Computed values

A (100)-oriented surface of orthorhombic LaCN2F (Cmcm) (3.8 Å film) was studied in LDA, where its ionisation energy equals 6.64 eV.
Within HSE06, monoclinic CaIn2TeS3 (C2) is found to have a theoretical Eg of 2.67 eV.
Within LDA, Sb on the Bi site in tetragonal Ga2SnBi2 intermetallic (I4/mmm) (1 in 10) is found to have a ΔE_sub of 0.06 eV.
A (001)-oriented surface of monoclinic cobalt chromium phosphide (CoCrP2) (P21/m) (5.8 Å film) was studied in HSE06 (remark: doubtful: it includes the strain energy of another functional's geometry), where its γ_surf equals 0.87 J/m2.